oxygen-vacancy–hydrogen complex near the interface of m-HfO₂(001) grown on a-SiO₂, m-HfO₂ side of interface 1, defect-interface separation 5.9 Å by DFT-HSE06 (remark: one site in one model; the passivant doesn't stay bonded at the defect; its depth differs with its charge; not checked against measurements) → binding energy (positive if bound) relative to interstitial H 4.7 Å into the monoclinic HfO2 (Fermi level at the VBM of monoclinic HfO2) -0.18 eV